Simulation summary

WC predicts that the tetragonal Mg2SnSiN4(100) surface [I-4] (7.1 Å thick film) has a work function of 5.22 eV.
DFT (PBE) gives the monoclinic TaNbSe3(010) surface [P21/m] (6.9 Å thick film) a work function of 4.77 eV.
DFT (PBE) gives a 2D slab of monoclinic NbMoS4 [Cm] (2-layer stack) a work function of 6.07 eV.
DFT-LDA predicts that the (100) surface of Co2NiSi6 [I4/mmm] (3.8 Å film) (remark: doubtful: the cell's symmetry or starting geometry may have kept it from a lower structure) has a work function of 4.90 eV.
DFT (PBE) predicts that a 2D slab of CuS has a work function of 4.88 eV.
DFT (PBE) gives the cubic CoCu3(111) surface [Pm-3m] (8.2 Å thick film) a work function of 4.90 eV.
DFT (PBE) predicts that the (110) surface of AlFe [Pm-3m] (4.0 Å film) has a work function of 4.39 eV.
DFT (PBE) gives the (010) surface of TaWSi4 [Cmmm] (8.0 Å film) a work function of 4.24 eV.